Calculated properties

We ran r2SCAN on Li2CaMgBr4Cl2 [P1] (-2% uniaxial strain along [010]) and found that its distance from calcium to the furthest atom in its first coordination sphere is 2.929 Å and its mean ε_trans is 0.609 %. We ran r2SCAN on calcium metagermanate perovskite [Pnma] (under biaxial strain of -1.5% in the (100) plane) and found that its distance from calcium to the furthest atom in its first coordination sphere is 2.565 Å and its (100) out-of-plane strain is 1.098 %.